Simulation summary

MgWN2 (P63/mmc) by r2SCAN, at 300 K with vibrations → volume at 300 K with vibrations by r2SCAN 9.77 Å³ per atom
tetragonal Na$_{4}$Li$_{3}$Ba$_{8}$AgTe$_{8}$F$_{8}$ (#111) by r2SCAN+rVV10 → Young's modulus 53 GPa
orthorhombic AgTe (silver telluride) (#59), (102) facet by r2SCAN+D4 → work function 4.5 eV
tetragonal ordered Ga$_{0.5}$Al$_{0.5}$(001) (#129) by the study of adsorption in HSE06 (starting from r2SCAN's structures) → adsorption energy of Cl by HSE06 -0.41 eV
monoclinic Zn$_{15}$Sn(CN$_{2}$)$_{16}$(010) (#5) by r2SCAN → surface energy 0.5 J/m2
hexagonal boron monosulfide (#190) by r2SCAN+D4 → barrier to sliding 0.04 meV/Å², barrier to sliding, at the harder gap if there are two 0.04 meV/Å²
rhombohedral NaNi$_{2}$O$_{4}$ (sodium nickel oxide) (#166) by r2SCAN+U → net moment 0.0 μB/atom
LaNi2As2 (Pnma) by r2SCAN → computed band gap 0.0 eV
Ba4Sb3 (I-43d) by r2SCAN+rVV10 → net moment 0.0 μB/atom
orthorhombic RbNaNiAs$_{2}$ (rubidium sodium nickel arsenide) (#63) by HSE06 → computed band gap 1.5 eV
triclinic GdIn$_{7}$Se$_{20}$ (gadolinium indium selenide) (#1) by r2SCAN+rVV10 → energy of formation -0.5 eV/atom
orthorhombic SrGdScZrS$_{6}$ (#26) by r2SCAN → energy of formation -2.1 eV/atom
Sr3Ir2O7 (C2/c), (100) surface by r2SCAN (remark: on (100), O next to Sr, H to O) → energy of H2O's fragments side by side in r2SCAN -1.03 eV
hexagonal Ta$_{7}$Nb$_{12}$N$_{20}$ (tantalum niobium nitride) (#187) by r2SCAN → energy of formation -1.3 eV/atom
monoclinic TlCa$_{2}$V$_{3}$O$_{10}$ (thallium calcium vanadium oxide) (#11) by HSE06 → computed least direct gap 4.15 eV, density 3.91 g/cm³, energy above competing phases -13 meV/atom
TiTaC (I41md), dilute Cu solute by r2SCAN → heat of solution of Cu 2.47 eV, heat of solution of Cu at saturation 2.65 eV, change of volume by one atom of Cu -3.9 Å³, excess of the heat at saturation over that from the element 0.18 eV